V2Cs4O7 in C2/m, monoclinic by HSE06 => calculated band gap 5.14 eV
Cu12BaSi6 in R-3m, rhombohedral by r2SCAN => calculated band gap 0.00 eV
VSBr in P2_1/m, monoclinic by HSE06 => calculated band gap 1.23 eV
SnCu3Cs2F12 in R-3m, rhombohedral by HSE06 => calculated band gap 4.67 eV